First-principles data

| Crystal | System | Functional | Result |
|---|---|---|---|
| the gas-phase abstraction Rh(EtCp)(cod) + OH → Rh(cyclo[C(CHCH3)CHCHCHCH])(cod) + H2O | cod: 1,5-cyclooctadiene | ωB97X-D3(BJ) | bond length r(C–H) (reactant 1, reacting bond) 1.10 Å; Mayer bond order (MBO) of the reactive C–H bond in the first reactant 0.93; Rh partial charge in the first reactant (Hirshfeld scheme) 0.35 e; q(C) at the reaction center of reactant 1 (Hirshfeld) -0.07 e |
| transition state of the gas-phase abstraction Ru(MeCp)2 + H → Ru(cyclo[C(CH2)CHCHCHCH])(MeCp) + H2 | S = 1/2 pathway | ωB97X-D3(BJ) | r(C–H) for the bond being broken 1.34 Å; C-H Mayer bond order (breaking bond) 0.49; length of the forming H–H bond 0.95 Å; Mayer bond index of the incipient H–H bond 0.49 |
| reactant complex of the gas-phase abstraction Cu(acac)2 + O → Cu(CH3C(O)CHC(CH2)O)(acac) + OH | quartet; acac: acetylacetonate | ωB97X-D3(BJ) | C-H bond length (bond that breaks during the reaction) 1.10 Å; C-H Mayer bond order (bond broken by the reaction) 0.95; O-H bond distance (bond that forms during the reaction) 3.15 Å; Mayer bond order for the oxygen–hydrogen bond established in the course of the reaction 0.00 |
| transition state of the gas-phase abstraction Cu(iPr-amd) + Cl → Cu(CH3CH(CH3)NC(CH2)NCH(CH3)CH3) + HCl | doublet path; iPr-amd: N,N'-diisopropylacetamidinate | ωB97X-D3(BJ) | r(C–H) for the bond being broken 1.34 Å; C-H Mayer bond order (breaking bond) 0.47; r(Cl–H) for the bond being formed 1.49 Å; forming-bond Cl-H Mayer BO 0.57 |
| the transition state of the gas-phase oxidative addition Ru(Me-amd)2(CO) + CH4 → RuH(Me-amd)2(CH3)(CO) | singlet path, step 2 of 2; Me-amd: N,N'-dimethylacetamidinate | ωB97X-D3(BJ) | C-H bond length (bond that breaks during the reaction) 2.74 Å; C-H Mayer bond order (bond broken by the reaction) 0.00; Ru-C bond distance (bond that forms during the reaction) 2.09 Å; Mayer bond order for the ruthenium–carbon bond established in the course of the reaction 1.03; Ru-H bond distance (bond that forms during the reaction) 1.64 Å; Mayer bond order for the ruthenium–hydrogen bond established in the course of the reaction 0.50 |
| transition state of the gas-phase abstraction Rh(EtCp)(CO)2 + CH3 → Rh(cyclo[C(CH2CH2)CHCHCHCH])(CO)2 + CH4 | S = 1/2 pathway | ωB97X-D3(BJ) | r(C–H) for the bond being broken 1.33 Å; C-H Mayer bond order (breaking bond) 0.52; r(C–H) for the bond being formed 1.36 Å; forming-bond C-H Mayer BO 0.55 |
| transition state of the gas-phase abstraction Ru(cymene)(tmm) + F → Ru(cyclo[C(C(CH3)2)CHCHC(CH3)CHCH])(tmm) + HF | doublet path; cymene: p-cymene, tmm: trimethylenemethane | ωB97X-D3(BJ) | r(C–H) for the bond being broken 1.34 Å; C-H Mayer bond order (breaking bond) 0.47; r(F–H) for the bond being formed 1.20 Å; forming-bond F-H Mayer BO 0.42 |
| gas-phase abstraction Co(N,N,N',N'-tetramethylethylenediamine)Cl$_{2}$ + O → Co(CH$_{3}$N(CH$_{2}$)CH$_{2}$CH$_{2}$N(CH$_{3}$)CH$_{3}$)Cl$_{2}$ + OH | tmeda: tetramethylethylenediamine | ωB97X-D3(BJ) | bond length r(C–H) (reactant 1, reacting bond) 1.10 Å; Mayer bond order (MBO) of the reactive C–H bond in the first reactant 0.95; Co partial charge in the first reactant (Hirshfeld scheme) 0.26 e; q(C) at the reaction center of reactant 1 (Hirshfeld) -0.06 e |